DFT results

LDA run on MgIr2O4 (Fd-3m, no. 227), point defect Mg_{Ir}⁰, 28-atom cell (remark: doubtful) finished: total magnetization of the cell = 0.000 μB, max. atomic spin moment ms = 0.000 μB
r2SCAN run on Bi2Sb2S3Te3, point defect Vac_{Te}⁰ (site 2 of 3) in a sheet, 20-atom cell (remark: doubtful) finished: total magnetization of the cell = 0.222 μB, max. atomic spin moment ms = 0.072 μB